Computed values

Calculations on Cs3MgH5 (110) in I4/mcm (a half-occupied layer of Cs2H2 termination above Cs, from the bulk band edges) with HSE06 yield an ionization energy of 3.75 eV.
Calculations on K2NaNiF6 (110) in I4/mmm (a half-occupied layer of K termination above F, from the bulk band edges) with r²SCAN+U yield an electron affinity of 4.53 eV.